First-principles data

compound; space group; case; theory; average outward displacement of the defect's nearest neighbors [Å]; maximum atomic displacement in the host lattice [Å]
monoclinic ScGa2AlO6; Cm; neutral V_Ga center (site 1 of 2), 30-atom host supercell; PBEsol; 0.230; 0.351
tetragonal ordered InP0.5As0.5; P-4m2; neutral P_In center, 32-atom host supercell; PBE; -0.128; 0.160
orthorhombic GeSi2N4; Imma; neutral V_Si center (4-fold site), 56-atom host supercell; r2SCAN; 0.234; 0.260
trigonal ordered CdS0.5Se0.5; P3m1; neutral Se_S center, 36-atom host supercell; PBEsol; 0.086; 0.100
hexagonal AgAl; P-6m2; neutral Al_Ag center, 36-atom host supercell; LDA; 0.000; 0.022
Sn2S3Te; P3m1; neutral Sn vacancy (next to 3 S and 3 Te), 24-atom cell; PBE+D3(BJ); 0.022; 0.993
hexagonal Mg5In; P-62m; neutral In_Mg center (next to 2 In and 10 Mg), 36-atom host supercell; PBEsol; 0.007; 0.066
trigonal Sr2CaO3; P-3m1; neutral V_Ca center, -2.4% equibiaxial strain in (0001) ∥ cubic {111}, supercell size: 24 atoms; PBE; 0.192; 0.193